First-principles data

Task: estimate the transition-state theory on r2SCAN+rVV10 result for the reaction 4 PC8H18O3* → P2C16H34O5* + PC8H19O3* + PC8H17O3* + H2O* at a full inhibitor layer of octylphosphonic acid (bound by OctPO3H2 → PC8H18O3* + ½ H2; 5.0 per nm²) on bare TiN(100) (1.78 nm² cell) (remark: this method missed its lab check on layers' densities and losses; a higher saddle may lie on the way; other bonds change too; the products may lie far above their lowest places; the saddle may be that of another motion; with estimated vibrations).
Answer: log10 of the backward rate constant (s⁻¹) at 250 °C 6.1

Q: What does transition-state theory on r2SCAN+rVV10 give for the reaction MoOF4 → MoF4* + O* at a full inhibitor layer of bis(dimethylamino)dimethylsilane (bound by SiMe2(NMe2)2 → SiC4H12N* + C2H6N*; 1.3 per nm²) on pristine W(110) (1.48 nm² cell, gas at 10 Pa) (remark: not checked against measurements; from a constrained structure, not a true saddle; the top may be a constrained point on the way into the layer; with estimated vibrations)?
A: The log10 of the backward rate constant (s⁻¹) at 400 °C is -0.7.